formula & space group & method & result \\
\hline
monoclinic LuCu$_{5}$S$_{4}$ & #11 & HSE06 hybrid DFT & magnetic moment 0.00 μB per atom \\
trigonal LiCoGe & #164 & r2SCAN meta-GGA & density 6.40 g/cm³; energy above competing phases 100 meV/atom; cohesive energy 3.52 eV/atom; states at Fermi level 0.52 per eV per atom \\
cubic LiIr & #221 & DFT (PBE) & bulk modulus 141 GPa \\
NaVF3 & R-3 & r2SCAN+U & formation energy -2.98 eV per atom \\